{"compound": "AcOsSi (actinium osmium silicide)", "space_group": "No. 129", "method": "r²SCAN", "density ρ [g/cm³]": 10.36, "energy of cohesion [eV per atom]": 6.05, "density of states at the Fermi level [per eV per atom]": 0.641}
{"compound": "Ta8Nb2Hg4C5 (tantalum niobium mercury carbide)", "space_group": "No. 166", "method": "r²SCAN", "density ρ [g/cm³]": 13.71, "signed distance to the hull of all other phases (positive above) [meV atom⁻¹]": 27, "energy of cohesion [eV per atom]": 6.64, "density of states at the Fermi level [per eV per atom]": 0.33}
{"compound": "AcPaO4 (actinium protactinium oxide)", "space_group": "No. 166", "method": "r²SCAN+rVV10", "density ρ [g/cm³]": 9.78, "signed distance to the hull of all other phases (positive above) [meV atom⁻¹]": -126, "energy of cohesion [eV per atom]": 7.68}
{"compound": "Y2OsBI", "space_group": "No. 187", "method": "PBE", "density ρ [g/cm³]": 7.47, "signed distance to the hull of all other phases (positive above) [meV atom⁻¹]": 89, "energy of cohesion [eV per atom]": 5.51, "density of states at the Fermi level [per eV per atom]": 0.58}